{"compound": "cesium protactinium oxide (Cs₆PaO₆)", "space_group": "R3̄", "method": "r²SCAN+rVV10", "mean Bader charge (Cs) [e]": 0.79, "mean Bader charge (Pa) [e]": 2.85, "mean Bader charge (O) [e]": -1.27}
{"compound": "gadolinium platinum germanide (GdPtGe₂)", "space_group": "Immm", "method": "r2SCAN", "elastic constant (C11) [GPa]": 205, "elastic constant (C12) [GPa]": 59.2, "elastic constant (C13) [GPa]": 93.8, "elastic constant (C22) [GPa]": 247, "elastic constant (C23) [GPa]": 72.3, "elastic constant (C33) [GPa]": 184}
{"compound": "strontium copper bismuth antimonide (Sr₂Cu₄BiSb₃)", "space_group": "P4̄m2", "method": "r2SCAN", "resistivity times mean free path along worst axis [×10⁻¹⁶ Ω m²]": 55.9}
{"compound": "Ga6SnTe10", "space_group": "C2", "method": "r²SCAN+rVV10 shifted to the HSE06 gap", "refractive index at long wavelengths": 3.16, "electronic permittivity": 10.0, "refractive index at 589 nm": 3.75, "birefringence at long wavelengths": 0.087, "birefringence at 589 nm": 0.212, "onset of direct absorption at 1 per μm [eV]": 1.54}